SnO$_2$ [P3$_2$21, no. 154], (0001) surface plane, 6.3 Å thin film | SCAN | calculated energy band gap: 1.8 eV [measured: bulk SnO2 (rutile, P42/mnm): band gap 3.7 eV (0 K)]
YScSiO5 [C2] | r2SCAN+D3(BJ) (remark: doubtful: it includes the strain energy of another functional's geometry) | ΔE$_f$: -3.7 eV atom⁻¹
ordered Ni$_2$Ge$_{0.5}$Si$_{0.5}$ [Pmn2$_1$, no. 31], (0 1 0) surface plane, 15.0 Å thin film | DFT-r2SCAN | work function Φ: 4.7 eV
KN$_3$ [C2/m, no. 12] | DFT-PBEsol | cell parameter along the b axis: 4.156 Å | lattice parameter c: 5.898 Å | crystal density: 1.670 g/cm³ | mean NN distance: 1.597 Å | average distance between K and its 6 nearest neighbours: 2.835 Å [measured: KN3 (I4/mcm): density 2.038 g/cm³]
NiCoSi$_4$ [Pmmn, no. 59], (1 0 0) surface plane, 7.5 Å thin film | MACE-MPA-0 (machine-learned potential) | specific surface energy: 1.4 J/m²
PdLi$_2$H$_4$ [I4/mmm, no. 139], (1 0 1) surface plane, 14.7 Å thin film | DFT-PBE | CBM depth below vacuum: 3.8 eV
HfOS [P2$_1$3, no. 198] | DFT (LDA) (remark: doubtful: it includes the strain energy of another functional's geometry) | ΔE$_f$: -3.0 eV atom⁻¹
Zn$_3$Si$_2$GeS$_9$, 2D sheet | DFT (LDA) | calculated energy band gap: 0.0 eV
ordered Hf$_{0.5}$Zr$_{0.5}$C [R-3m, no. 166], neutral missing Zr atom (VZr), supercell size: 28 atoms | r2SCAN+SOC | density of states N(E) averaged over approximately E$_F$ ± 0.4 eV: 0.287 states/eV per atom
InAlO3 [R3c], (11-20) surface, 10.3 Å film | rev-vdW-DF2 | IP: 6.9 eV
SnTiSe$_4$ [Imma, no. 74], (1 1 0) surface plane, 8.0 Å thin film | DFT-PBE | CBM depth below vacuum: 5.5 eV
TiSi [Cmmm, no. 65], W on the Ti site (WTi), 1/16 substitution | DFT-r2SCAN | density of states N(E) averaged over approximately E$_F$ ± 0.4 eV: 0.557 states/eV per atom